DFT results

## MnCl3F4 (P-1)
r2SCAN+rVV10 results
formation energy: -1.7 eV/atom